First-principles data

CCSD(T)//ωB97X-D3(BJ) predicts that the gas-phase dissociative electron attachment e⁻ + NsBu2 → CH3CHNCH(CH3)CH2CH3 + C2H5⁻ (parent molecule: di-sec-butylaminyl radical) (remark: not checked against measurements) has a 0 K thermochemical threshold energy of 0.97 eV.

r2SCAN-D4//ωB97X-D3(BJ) predicts that the gas-phase dissociative ionization e⁻ + NMe2 → NMe + CH3⁺ + 2 e⁻ (parent molecule: dimethylaminyl radical) (remark: not checked against measurements) has a 0 K thermochemical threshold energy of 13.02 eV.

CCSD(T)//ωB97X-D3(BJ) predicts that the gas-phase dissociative ionization e⁻ + GaMe2(GeH3) → GaMe2 + GeH3⁺ + 2 e⁻ (remark: not checked against measurements) has a 0 K thermochemical threshold energy of 10.91 eV.

PBE0-D3(BJ)//ωB97X-D3(BJ) gives the reaction MoHF2(g) + e⁻ → MoHF⁺(g) + F(g) + 2e⁻ (remark: not checked against measurements) a 0 K thermochemical threshold energy of 13.81 eV.

PBE0-D3(BJ)//ωB97X-D3(BJ) predicts that the gas-phase dissociative electron attachment e⁻ + WF5Cl → WF4Cl⁻ + F (remark: not checked against measurements) has a 0 K thermochemical threshold energy of 2.10 eV.

ωB97M-V//ωB97X-D3(BJ) predicts that dissociative ionization of gaseous Co(SiCl3)(CO)2 to Co(CO)2⁺ + SiCl3 + 2e⁻ by electron impact (remark: not checked against measurements; a ground state's spin is unsure) has a 0 K thermochemical threshold energy of 8.96 eV.

PBE0-D3(BJ)//ωB97X-D3(BJ) gives the gas-phase dissociative electron attachment e⁻ + MoSCl4 → MoCl4 + S⁻ (remark: not checked against measurements) a 0 K thermochemical threshold energy of 0.63 eV.

ωB97M-V//ωB97X-D3(BJ) predicts that the gas-phase dissociative ionization e⁻ + Zr(OMe)2 → Zr(OMe) + OCH3⁺ (rearranged) + 2 e⁻ (remark: not checked against measurements; a ground state's spin is unsure; spin-contaminated) has a 0 K thermochemical threshold energy of 12.02 eV.

ωB97M-V//ωB97X-D3(BJ) gives the gas-phase dissociative electron attachment e⁻ + Ti(vinyl)Cl3 → Ti(vinyl)Cl2⁻ (rearranged) + Cl (remark: not checked against measurements; unsure, as CCSD(T) disagrees) a 0 K thermochemical threshold energy of 2.19 eV.

CCSD(T)//ωB97X-D3(BJ) gives the gas-phase dissociative electron attachment e⁻ + BCl2(AsH3) → BCl(AsH3)⁻ (rearranged) + Cl (remark: not checked against measurements) a 0 K thermochemical threshold energy of 0.64 eV.

ωB97M-V//ωB97X-D3(BJ) gives the gas-phase dissociative electron attachment e⁻ + ZrCp(OH) → ZrCp⁻ + OH (remark: not checked against measurements; spin-contaminated) a 0 K thermochemical threshold energy of 5.03 eV.

CCSD(T)//ωB97X-D3(BJ) gives the reaction GeCl2(CO)(g) + e⁻ → GeCl(CO)⁺(g) + Cl(g) + 2e⁻ (remark: not checked against measurements) a 0 K thermochemical threshold energy of 11.02 eV.